Simulation summary

Ta3Ru2Rh2Co5 (Pmm2), +3% biaxial strain in the (001) plane, other dimensions held by DFT (PBE) -> avg. NN distance rNN 2.684 Å, shortest center-to-vertex distance in the Rh coordination polyhedron 2.689 Å, maximum first-shell Rh–neighbour separation r_max 2.744 Å